| Crystal | Symmetry | Case | Method | Remark | Net spin moment of the cell [μB] | Largest spin moment on one atom [μB] |
|---|---|---|---|---|---|---|
| CsMnCl3 | Pm-3m | Fe substituting for Mn, 1 in 8 | r2SCAN+rVV10 | - | 1 | 4.509 |
| FrCuCl3 | #15 | point defect V_Fr⁰, 30-atom cell | r2SCAN+rVV10 | - | 7 | 0.670 |
| Cu2HgSnTe4 | #121 | point defect Ru_Sn, 1 in 4 | BLYP | doubtful | 0.184 | 0.057 |
| Cs2LiCoC6N6 | #225 | point defect V_N⁰, 32-atom cell | PBEsol | - | 1 | 0.482 |
| SrRuCoO6 | #149 | point defect V_O⁰, 27-atom cell | TM | - | 5 | 1.141 |
| AcRhH6 | #166 | point defect Ti_Rh, 1 in 4 | PBEsol | - | 1 | 0.456 |
| Ba3Cr2S6 | #167 | point defect N_S, 1 in 24 | HLE16 | not the ground state; doubtful | 23 | 4.016 |
| Ba2CuBiO6 | #139 | point defect V_Cu⁰, 40-atom cell | PBEsol | doubtful | 0.482 | 0.081 |
| K2BC3N3 | #43 | point defect Ge_N (5-fold site), 1 in 12 | PBEsol | - | 1 | 0.077 |
| Ca2LaFeO6 | #148 | point defect La_Ca⁰, 40-atom cell | LDA | not the ground state | 11 | 2.120 |
| PbFe2P4O14 | P-1 | neutral O vacancy (site 5 of 7), 42-atom cell | r2SCAN+rVV10 | not the ground state | 20 | 4.126 |
| RbCrCl3 | #15 | point defect H_i⁰, 40-atom cell | LDA | not the ground state | 31 | 3.810 |